First-principles data

## InGaZnO4 with an amorphous structure, Ga atom (bonded to 4 O; 3.87 Å from the defect) at interstitial H (charge +1; as a hydroxyl; nearest metals Ga at 2.5 Å, In at 2.6 Å, In at 2.8 Å, Zn at 2.8 Å and Ga at 2.8 Å)
HSE06 on r2SCAN geometries results
remark: such values missed their lab check; a learned potential made the glass
quadrupole coupling C_Q of ⁷¹Ga: -14.1 MHz